Calculated properties

BEEF-vdW run on chalcopyrite silver aluminum telluride finished: G_Hill = 15.17 GPa, VRH-averaged elastic modulus E = 40.29 GPa, elastic stiffness c11 = 53.26 GPa, elastic stiffness c12 = 31.29 GPa, elastic stiffness c13 = 33.19 GPa, elastic stiffness c33 = 49.61 GPa
PET-OMat-S (machine-learned potential) run on ordered MgS0.2Se0.8 (space group Immm) finished: G_Hill = 42.14 GPa, VRH-averaged elastic modulus E = 103.5 GPa, Voigt-Reuss-Hill Poisson ratio ν_VRH = 0.228, polycrystalline longitudinal elastic wave velocity vl = 5.575 km s⁻¹, vt (polycrystal) = 3.311 km s⁻¹, Debye temperature from elastic wave velocities = 400.3 K
PET-OMAD-S (machine-learned potential) run on SrCaScAgTe4 (space group P2/m) finished: G_Hill = 21.95 GPa, VRH-averaged elastic modulus E = 56.65 GPa, highest Γ-point phonon frequency of the simulation cell = 226.1 cm⁻¹, Voigt-Reuss-Hill Poisson ratio ν_VRH = 0.290, polycrystalline longitudinal elastic wave velocity vl = 3.640 km s⁻¹, vt (polycrystal) = 1.978 km s⁻¹
PET-OMat-S (machine-learned potential) run on ordered Ta0.375Nb0.625 (space group Im-3m) finished: G_Hill = 15.82 GPa, VRH-averaged elastic modulus E = 46.08 GPa, elastic stiffness c11 = 223.9 GPa, elastic stiffness c12 = 149.7 GPa, elastic stiffness c44 = 8.18 GPa, highest Γ-point phonon frequency of the simulation cell = 198.8 cm⁻¹
PET-OMat-S (machine-learned potential) run on Hf2ZrCN2 (space group Immm) finished: G_Hill = 154.8 GPa, VRH-averaged elastic modulus E = 382.5 GPa, Voigt-Reuss-Hill Poisson ratio ν_VRH = 0.236, polycrystalline longitudinal elastic wave velocity vl = 6.338 km s⁻¹, vt (polycrystal) = 3.727 km s⁻¹, Debye temperature from elastic wave velocities = 535.3 K
SevenNet-l3i5 (machine-learned potential) run on LaNiRuGe2 (space group I-4m2) finished: G_Hill = 32.83 GPa, VRH-averaged elastic modulus E = 89.21 GPa, elastic stiffness c11 = 156.2 GPa, elastic stiffness c12 = 78.14 GPa, elastic stiffness c13 = 89.18 GPa, elastic stiffness c33 = 126.0 GPa
rVV10 run on ZrSSe (space group Cmc21) finished: G_Hill = 19.43 GPa, VRH-averaged elastic modulus E = 49.50 GPa, Voigt-Reuss-Hill Poisson ratio ν_VRH = 0.274
MACE-MPA-0 (machine-learned potential) run on Y6AsSb5 (space group C2/m) finished: G_Hill = 37.27 GPa, VRH-averaged elastic modulus E = 92.65 GPa, Voigt-Reuss-Hill Poisson ratio ν_VRH = 0.243, polycrystalline longitudinal elastic wave velocity vl = 4.360 km s⁻¹, vt (polycrystal) = 2.540 km s⁻¹, Debye temperature from elastic wave velocities = 272.6 K
MACE-MPA-0 (machine-learned potential) run on Pd2Zn5 (space group P4/mbm) finished: G_Hill = 39.17 GPa, VRH-averaged elastic modulus E = 104.0 GPa, elastic stiffness c11 = 167.6 GPa, elastic stiffness c12 = 75.69 GPa, elastic stiffness c13 = 56.77 GPa, elastic stiffness c33 = 193.9 GPa
PET-OMAD-S+D3(BJ) (machine-learned potential) run on ordered Ga0.25Al0.75As0.5Sb0.25P0.25 (space group Pm) finished: G_Hill = 34.73 GPa, VRH-averaged elastic modulus E = 89.39 GPa, highest Γ-point phonon frequency of the simulation cell = 418.3 cm⁻¹, enthalpy of mixing ΔH_mix from the Pm end members GaAl3As2Sb2 and GaAl3As2P2 = 20.91 meV atom⁻¹, Voigt-Reuss-Hill Poisson ratio ν_VRH = 0.287, empirical-model Hv = 5.245 GPa
SevenNet-l3i5 (machine-learned potential) run on Ti3MoCo2Si3 (space group Amm2) finished: G_Hill = 57.13 GPa, VRH-averaged elastic modulus E = 155.2 GPa, Voigt-Reuss-Hill Poisson ratio ν_VRH = 0.358, polycrystalline longitudinal elastic wave velocity vl = 6.590 km s⁻¹, vt (polycrystal) = 3.099 km s⁻¹, Debye temperature from elastic wave velocities = 434.0 K
PET-OMAD-S (machine-learned potential) run on Sc2CuAg3Al6 (space group P-6m2) finished: G_Hill = 54.56 GPa, VRH-averaged elastic modulus E = 138.0 GPa, highest Γ-point phonon frequency of the simulation cell = 476.0 cm⁻¹, Voigt-Reuss-Hill Poisson ratio ν_VRH = 0.265, polycrystalline longitudinal elastic wave velocity vl = 5.740 km s⁻¹, vt (polycrystal) = 3.245 km s⁻¹